First-principles data

DFT-PBEsol predicts that Nb2TaMo3 in P2/m has a lowest zone-center optical phonon frequency (negative if imaginary) of 107.8 1/cm, an EPC constant λ of 0.317 and an electronic MFP λ_e (T = 300 K) of 13.35 nm.